{"formula": "ReSSe₃V", "case": "two-dimensional structure", "xc": "MS2", "remark": "doubtful", "E_vac − E_CBM [eV]": 4.20}
{"formula": "ordered Hf₀.₂₅Zr₀.₂₅Ti₀.₅O₂", "sg": "C222", "xc": "GGA-PBE", "frequency of the highest optical mode at Γ in the computed cell [cm^-1]": 820.6}